DFT results

DFT (PBEsol) gives a tungsten atom occupying a molybdenum lattice site (W_Mo) in FeMoTi₆ (I4/mmm) (site fraction 1/4) a substitutional energy of 0.44 eV.

HSE06 hybrid DFT predicts that B substituting for Si (site 2 of 2) in ZrNb2Si2C5 (P3m1) (1 in 8) has a substitutional energy of 2.67 eV.